According to harmonic transition-state theory on RPBE//rev-vdW-DF2, the reaction Ir(hfac)(CO)2* → Ir(hfac)(CO)* + CO* on Ir(211) precovered with 1.1 hfac per nm² (1.82 nm² cell, hfac: hexafluoroacetylacetonate) (remark: may be too fast, as any rise to the separated fragments isn't counted) has a log10 of the forward rate constant in s⁻¹ (200 °C) of 12.6, a log10 of the forward rate constant in s⁻¹ (300 °C) of 12.6, a log10 of the forward rate constant in s⁻¹ (400 °C) of 12.7 and a log10 of the reaction probability per collision from the gas (300 °C, if the layer doesn't block it) of 0.0.
According to optB88-vdW//rev-vdW-DF2, Al(CH3CH(CH2)CH3)3 adsorbed on Al/Ni-terminated NiAl(110) precovered with 1.8 acac per nm² (1.64 nm² cell, acac: acetylacetonate) (remark: the same calculation in rev-vdW-DF2 missed its lab check on clean surfaces) has an adsorption energy (negative if bound) of -1.53 eV.
At the RPBE-D3//r2SCAN+rVV10 level, HBr adsorption on clean P4_2/mnm GeO₂(110) (coverage 0.93 per nm², reacted: split into Br (on Ge) and H (on O), 1 Br-H bond opened) (remark: not checked against measurements; depends on the slab's thickness) shows a reactive adsorption energy from the gas (negative if exothermic) of -1.59 eV.
According to PBEsol, the band of the Hf-O stretch of OH bonded to two Hf (the lower in wavenumber of 2 such; one mode per cell) at the reacting site after the step O-H* + HfBr4 → O-HfBr3* + HBr on hydroxylated monoclinic HfO2(-111), with 2.3 terminal OH and 2.3 bridging OH per nm² (1.3 nm² cell) (remark: such values missed their lab check in r2SCAN+rVV10; the product may have lower forms; less sure, as it couples to atoms that were held) has a harmonic wavenumber of 424 cm-1.
According to ωB97M-V/SMD//B3LYP-D4, the first transition state in the aqueous cleavage of the Si-O bond of Si(OH)3-OSi(OH)2F (a cluster model of SiO2) by HF (3 further explicit waters, etchant at 1 mol/L, associative path; at this point: Si-F forms and 2 H transfers) has a Si-O Wiberg bond order (bond to the leaving group) of 0.62, an intrinsic atomic orbital charge on the central Si of 1.91 e, an intrinsic atomic orbital charge on the leaving O of -1.03 e and a Si-F Wiberg bond order (forming bond) of 0.23.
At the r2SCAN on HSE06 geometries level, a Cl-for-O substitution next to a Zn-for-Al substitution (ClO–ZnAl) in α-Al₂O₃ (charge +1, spin 1/2, about C1 symmetry, nucleus: Al with 5 O at 1.78 to 2.03 Å and 1 Cl at 2.25 Å, 2.03 Å from the atom with the most spin) (remark: the isotropic part lacks core polarization) shows an isotropic ²⁷Al hyperfine coupling a of -9.66 MHz and an axial ²⁷Al hyperfine coupling b (A∥ = a + 2b) of 0.67 MHz.
At the HSE06 level, a Cr-for-B substitution (CrB) in BN in F-43m (total magnetization (μB): 2 for q = +1, 3 for q = 0) (remark: such values missed their lab check) shows a relaxation energy (charge +1, from the geometry of charge 0) of 0.64 eV, a Huang Rhys factor (charge +1, from the geometry of charge 0) of 8.6, an effective phonon energy (charge +1, along the +1/0 configuration coordinate) of 64 meV, a relaxation energy (charge 0, from the geometry of charge +1) of 0.65 eV, a Huang Rhys factor (charge 0, from the geometry of charge +1) of 8.5 and an effective phonon energy (charge 0, along the +1/0 configuration coordinate) of 66 meV.
According to r2SCAN, AlP in F-43m (under uniaxial tension along [100], all other stress components relaxed) (remark: past the first instability in r2SCAN) has a true tensile stress (at 32.5% tensile strain) of 34.0 GPa, a true tensile stress (at 35% tensile strain) of 34.5 GPa, a true tensile stress (at 37.5% tensile strain) of 34.6 GPa and a true tensile stress (at 40% tensile strain) of 33.7 GPa.
According to LAK on r2SCAN geometries, an O atom (bonded to 1 Ga and 2 Zn; 3.28 Å from the defect) at interstitial H (charge -1; as H on metal; nearest metals Zn at 1.7 Å, Ga at 1.9 Å, Zn at 2.1 Å, Ga at 2.4 Å and Zn at 2.9 Å) in amorphous indium gallium zinc oxide with an atomic ratio of In:Ga:Zn = 1:3:6 (remark: such values missed their lab check; a learned potential made the glass; usually not the lowest form at this charge) has a quadrupole coupling C_Q of ¹⁷O of 3.66 MHz.
According to HSE06, an In atom (bonded to 6 O at 2.14 to 2.37 Å; 2.9 Å from the defect's centre; 2.0 Å into the amorphous In3GaZn2O8 from the interface) at an O vacancy with added H (charge +3; 1.1 Å into the amorphous In3GaZn2O8 from the interface) in a stack of a-HfO₂ on a-In₃GaZn₂O₈ (remark: one small model of the interface; includes a wider rearrangement of the stack; atoms move off their sites; the passivant doesn't stay bonded at the defect) has an intrinsic-atomic-orbital (IAO) charge of In (ground state) of 1.14 e.
According to CCSD(T)//ωB97X-D3(BJ), the homogeneous gas reaction CrO₂Cl₂ + SiH₂Cl₂ → CrO(SiH₂ClO)Cl₃ (addition route) (remark: not checked against measurements) has a reaction enthalpy at 298 K of 81.9 kJ/mol.
At the transition-state theory on rev-vdW-DF2//r2SCAN+rVV10 level, the reaction O-H* + O-AlEt2* → (O)2AlEt* + C2H6 (later ligand exchange; following O-H* + AlEt3 → O-AlEt2* + C2H6; the grafted Al is bonded to one O and one OH of the surface) on amorphous Ta2O5 with 4.7 OH per nm² (1.27 nm² cell) (remark: r2SCAN+rVV10 missed its lab check on barriers; one patch of a glass that a learned potential made) shows a log10 of the rate constant of crossing the barrier in s⁻¹ (100 °C) of 1.0, a log10 of the rate constant of crossing the barrier in s⁻¹ (200 °C) of 3.4, a log10 of the rate constant of crossing the barrier in s⁻¹ (300 °C) of 5.0 and a log10 of the rate constant of crossing the barrier in s⁻¹ (400 °C) of 6.2.
At the r2SCAN+rVV10 level, the band of the antisymmetric Si-C stretch of CH3 bonded to Si (mixed with the motion of the slab's own bonds; rock of CH3 bonded to Si; 2 modes per cell) at the reacting site before the step O-SiMe3* + ZrCl4 → O-ZrCl3* + SiMe3Cl (earlier: SiMe3(NMe2) binds at O-H and loses NMe2 as HNMe2) on α-cristobalite SiO₂(101) with a single-silanol density of 4.9 nm⁻² (1.6 nm² supercell) (remark: not checked against measurements; less sure, as it couples to atoms that were held) shows an infrared intensity (per cell, field normal to the surface) of 0.4 km/mol.
According to LDA, rutile-structured TiO₂ with 1 bismuth substituted for titanium and 1 interstitially incorporated hydrogen per 16 formula units (lowest-energy configuration found, relaxed to zero stress, space group P1, ideal rutile axes with a ≤ b, single domain at 0 K and constant strain) (remark: the same calculation in r2SCAN+rVV10 missed its lab check; the rutile cell can't hold a distortion that may lower it; functionals disagree on how polar it is; the cell is polar, so this may be a frozen ferroelectric's response; undoped rutile TiO2 comes out much too soft) has a permittivity between fields of ±1 MV/cm (along c) of 239, a polarization induced by 1 MV/cm (along c, in the stiffer sense) of 18.38 μC/cm², an energy density stored at 1 MV/cm (along c, in the stiffer sense) of 8.20 J/cm³, a polarization induced by 1 MV/cm (along c, in the softer sense) of 23.70 μC/cm² and an energy density stored at 1 MV/cm (along c, in the softer sense) of 10.73 J/cm³.
According to r2SCAN, a Pd-for-C substitution (PdC) in TaC in Fm-3m has a Bader charge of Pd of -1.16 e, a magnetic moment of Pd of 0 μB, a relaxation volume of 13.4 Å³, a shortest Pd-Ta distance of 2.48 Å and a shortest Pd-C distance of 3.17 Å.
According to r2SCAN+rVV10, monoclinic (P21/c) HfO₂ where La occupies 12.5% of the cation sites and F occupies 6.25% of the anion sites (zero pressure, one Hf₂₈La₄O₆₀F₄ SQS) (remark: not checked against measurements) has a Hill bulk modulus of 194 GPa and a Hill shear modulus of 84 GPa.